Simulation summary

HSE06 gives LaAlSi (P6̄m2) a density of states within about 0.2 eV of the Fermi energy of 0.167 states/eV per atom.
HISS+SOC predicts that Co2TiSi2 (I4/mmm) has a density of states within about 0.2 eV of the Fermi energy of 0.316 states/eV per atom.
LDA gives Hf4RhCd (P4/mmm) a density of states within about 0.2 eV of the Fermi energy of 0.682 states/eV per atom.
rVV10 gives LaYAuPd (F4̄3m) a density of states within about 0.2 eV of the Fermi energy of 0.848 states/eV per atom and an average Fermi velocity of 4.355 10⁵ m/s.
HSE12 gives Hf₄CuGaC₂ (P6̄m2) a density of states within about 0.2 eV of the Fermi energy of 0.362 states/eV per atom.
r2SCAN predicts that Sc2Sn (P63/mmc) (on the lattice of Ti2Sn) has a density of states within about 0.2 eV of the Fermi energy of 1.190 states/eV per atom, an isotropically averaged Drude plasma energy of 3.860 eV, a free-carrier plasma energy in the ab plane of 2.738 eV, a Drude plasma energy ħω_p along the c axis of 5.451 eV, a direction-averaged ρλ of 10.36 10⁻¹⁶ Ω m² and an ab-plane ρ × λ of 18.79 10⁻¹⁶ Ω m².
HSE06 gives ZrV₂C₂ (Immm) a density of states within about 0.2 eV of the Fermi energy of 0.276 states/eV per atom, a G_VRH of 155.3 GPa, a Young's modulus (Voigt–Reuss–Hill average) of 370.5 GPa, an isotropic Poisson ratio (VRH) of 0.193, a polycrystalline longitudinal elastic wave velocity v_l of 8.267 km/s and a polycrystalline transverse sound velocity of 5.100 km/s.
rev-vdW-DF2+SOC predicts that La2Mn2O3S2 (I4/mmm) (remark: not the ground state) has a density of states within about 0.2 eV of the Fermi energy of 0.319 states/eV per atom, a maximum site-projected spin moment of 4.106 Bohr magnetons and a largest single-atom μ_orb (magnitude) of 0.004 Bohr magnetons.
LDA gives Ta₂WIr (Fm3̄m) (remark: doubtful) a density of states within about 0.2 eV of the Fermi energy of 0.674 states/eV per atom and an average Fermi velocity of 4.443 10⁵ m/s.
HSE06 predicts that IrGa₂ (Fm3̄m) has a density of states within about 0.2 eV of the Fermi energy of 0.374 states/eV per atom and an average Fermi velocity of 10.16 10⁵ m/s.
vdW-DF-cx predicts that Hf₂Mn₃Fe (R3̄m) (uniaxial strain ∥ [0001]: +1%) has a density of states within about 0.2 eV of the Fermi energy of 0.992 states/eV per atom, a near-E_F spin polarization of -0.94 % and a maximum site-projected spin moment of 1.406 Bohr magnetons.
PBEsol gives V4Nb (R-3m) (at 12 GPa) a density of states within about 0.2 eV of the Fermi energy of 1.565 states/eV per atom.
HISS predicts that CrCoPd₂ (P4/mmm) (remark: doubtful: it relaxed to a cell whose proportions differ from the given one's by over 8%) has a density of states within about 0.2 eV of the Fermi energy of 0.485 states/eV per atom, a near-E_F spin polarization of 17.65 %, a G_VRH of 32.30 GPa, a Young's modulus (Voigt–Reuss–Hill average) of 89.37 GPa, a single-crystal elastic constant C11 of 189.2 GPa and a single-crystal elastic constant C12 of 74.78 GPa.
r2SCAN predicts that iridium monoboride (IrB) (P6̄m2) has a density of states within about 0.2 eV of the Fermi energy of 0.379 states/eV per atom and an average Fermi velocity of 4.595 10⁵ m/s.
r2SCAN gives HfTi₃CN (Amm2) a density of states within about 0.2 eV of the Fermi energy of 0.512 states/eV per atom.
r2SCAN+rVV10 predicts that W2Ge (P-3m1) has a density of states within about 0.2 eV of the Fermi energy of 0.499 states/eV per atom and an average Fermi velocity of 6.293 10⁵ m/s.